Within PBEsol, the band of the symmetric C-H stretch of CH3 bonded to N (2 modes per cell) at the reacting site before the step (O)2Hf(NEtMe)2* + H2O → (O)2Hf(NEtMe)(OH)* + HNEtMe (earlier: Hf(NEtMe)4 binds at O-H and loses NEtMe as HNEtMe, then the grafted group loses NEtMe as HNEtMe to another O-H) on SiO₂ (amorphous, surface OH: 4.1 nm⁻²) (cell covering 1.5 square nanometres) (remark: such values missed their lab check in r2SCAN+rVV10; one small patch, and a learned potential made the glass) is found to have a harmonic wavenumber (intensity-weighted mean) of 2880 cm-1.